Compound & Space group & System & Functional & Remark & Ionisation energy [eV] & measured \\
\hline
YSI & Pmmn & two-dimensional (2D) nanosheet, number of layers: 2 & DFT (LDA) & - & 6.72 & - \\
In2Ga6Se7S & - & two-dimensional (2D) nanosheet & DFT-HSE06 & - & 6.27 & - \\
MgPbS2 & R-3m & (11-20) surface, 5.8 Å film & DFT (LDA) & - & 4.48 & - \\
NaC (disodium acetylide) & Immm & (010) surface plane, d_slab = 8.1 Å & DFT-PBEsol & - & 5.14 & - \\
Rb2Se5(010) slab & C2/m & d_slab = 8.5 Å & WC & - & 4.28 & - \\
BiF3 (bismuth(III) fluoride) & Cmcm & (100) surface plane, d_slab = 9.5 Å & DFT-PBEsol & - & 7.11 & - \\
Al4PAs3(11-20) slab & P3m1 & d_slab = 9.9 Å & DFT-PBEsol & - & 5.54 & - \\
MnPd2O6 & P-31m & two-dimensional (2D) nanosheet, 1-layer & rVV10 & - & 7.79 & - \\
CaHSBr(11-20) slab & P6_3mc & d_slab = 4.3 Å & DFT-PBEsol & - & 6.86 & - \\
NaAlPo2(101) slab & I4/mcm & d_slab = 5.3 Å & mBEEF & - & 4.96 & - \\
W2Mo3S2Se8 & - & Al substitutional on Mo (site 3 of 3) in a sheet, 1 of 6 replaced & DFT-r2SCAN & - & 5.35 & - \\
WSe2 (tungsten(IV) selenide) & - & two-dimensional (2D) nanosheet & DFT-r2SCAN & - & 5.33 & - \\
CaO (burnt lime) & P6_3/mmc & (11-20) surface plane, d_slab = 9.9 Å & HISS & - & 5.28 & - \\
LuTlPo2(11-20) slab & R-3m & d_slab = 8.8 Å & DFT-PBEsol & - & 4.43 & - \\
BaInTaO5 & C2/c & (110) surface, 11.0 Å film & DFT-HSE06 & - & 6.24 & - \\
VMoNbS6 & - & neutral S vacancy (next to 1 Mo and 2 Nb) in a sheet, 27-atom cell & r2SCAN+rVV10 & doubtful & 6.11 & - \\
ScAlN2(11-20) slab & P3m1 & d_slab = 8.3 Å & optB88-vdW & - & 4.43 & - \\
Ga2TeS & P-3m1 & two-dimensional (2D) nanosheet, number of layers: 2 & TM & - & 5.34 & - \\
GaAs & P42/mnm & (100) surface, 13.8 Å film & DFT-HSE06 & - & 5.46 & GaAs (F-43m): ionisation energy 5.54 eV ((100) face, average over various surface reconstructions) \\
PbSn2SSe2(110) slab & I4/mmm & d_slab = 8.9 Å & DFT-PBEsol & - & 4.08 & - \\
CsAuC2(110) slab & P4/mmm & d_slab = 13.4 Å & DFT-HSE06 & - & 5.10 & - \\
CdGePAs(010) slab & Cc & d_slab = 12.4 Å & DFT (LDA) & - & 5.37 & - \\
HfSeHBr & - & two-dimensional (2D) nanosheet & DFT-r2SCAN & doubtful & 6.40 & - \\
UCdO4(010) slab & Cmmm & d_slab = 14.1 Å & LDA+SOC & - & 6.88 & - \\